DFT results

monoclinic LiScW2O8 (C2/c), neutral W monovacancy (V_W); DFT (r2SCAN); vacancy-induced change in total magnetic moment: 0.00 μB
perovskite DyVO3; r2SCAN+U; density ρ: 7.77 g cm⁻³